{"compound": "ZrRuN₂", "space_group": "P6̄m2, No. 187", "method": "r²SCAN", "atomic volume [A^3/atom]": 11}